Calculations on the reaction C2H4(g) → C2H4* (addition to dangling bonds; one C atom bonds to each site) at neighbouring atoms of two dimers in one row (bare Si and bare Si) on 2×1 reconstruction of the clean Si(001) surface (surface supercell of 2.36 nm²) with r²SCAN+rVV10 (remark: this method missed its lab check on barriers; a state with two lone dangling bonds may have a lower, spin-polarized form) yield a barrier height referenced to the adsorbed state of 0.19 eV, a TS energy vs. separated reactants of -0.66 eV and a reverse barrier of 1.62 eV.